{"formula": "gas-phase dissociative electron attachment e⁻ + BH2(SiMe3) → BH(SiMe3) + H⁻", "xc": "PBE0-D3(BJ)//ωB97X-D3(BJ)", "remark": "not checked against measurements", "reaction threshold energy from thermochemistry at 0 K [eV]": 3.53}